{"compound": "HgAuF5", "space_group": "P-1", "method": "r2SCAN+rVV10 shifted to the HSE06 gap", "onset of direct absorption at 1 per μm [eV]": 4.11, "calculated onset above band gap [eV]": 0.94, "onset of direct absorption at 10 per μm [eV]": 4.90, "direct absorption at 589 nm [per μm]": 0.00, "efficiency of an ideal solar cell 0.5 μm thick by direct absorption [%]": 0.0}